Formula & Case & Functional & Remark & Result \\
\hline
4H-silicon carbide & interstitial gold atom, total magnetization (μB): 1 for q = +2, 0 for q = +1, metastable minimum for q = +1 & HSE06 + one-dimensional multiphonon theory & from an extrapolated curve; depends on where the coupling is taken; such values missed their lab check badly, and real capture can be far faster & hole trapping cross-section at 300 K, direct multiphonon mechanism, trap charge +1 before capture 1.3e-17 cm²; hole trapping cross-section at 150 K, direct multiphonon mechanism, trap charge +1 before capture 1.9e-18 cm²; hole trapping cross-section at 450 K, direct multiphonon mechanism, trap charge +1 before capture 3e-17 cm²; hole capture coefficient C_p at 300 K by direct multiphonon capture, initial charge state +1 1.2e-10 cm³/s; apparent activation energy E_σ for hole capture at charge +1, from the cross-section near 300 K 0.06 eV \\
alpha-gallium nitride & interstitial iridium atom, total magnetization (μB): 0 for q = +3, 1 for q = +2, metastable minimum for q = +2 & DD-r²SCAN + one-dimensional multiphonon theory with HSE06 coupling & one charge is never the lowest (negative U); the carrier changes its orbital on the way; the repulsion is overstated; such values missed their lab check badly, and real capture can be far faster & hole trapping cross-section at 300 K, direct multiphonon mechanism, trap charge +2 before capture 7.6e-22 cm² \\